Calculated properties

We ran r²SCAN on the Fe13Ge2(1 1 2) surface [C2/m] and found that its work function Φ is 4.7 eV.

When the (111) surface of Mn4FeGe [Cmmm] is calculated with r²SCAN, the work function Φ is 3.8 eV.

When the Pd5B(1 1 -1) surface [P21/c] is calculated with r²SCAN, the work function Φ is 4.6 eV.

We ran r²SCAN on the (11-1) surface of Zr6RuO [P-1] and found that its work function Φ is 4.0 eV.

We ran r²SCAN on the ThCd3(11-20) surface [P63/mmc] and found that its work function Φ is 4.0 eV.

We ran r²SCAN on the TaSn(1 0 0) surface [P213] and found that its work function Φ is 4.2 eV.

When the Nd2ScSi2(1 1 0) surface [P4/mbm] is calculated with r²SCAN, the work function Φ is 2.9 eV.

When the (103) surface of Zr4RuPd [P4/mmm] is calculated with r²SCAN, the work function Φ is 4.0 eV.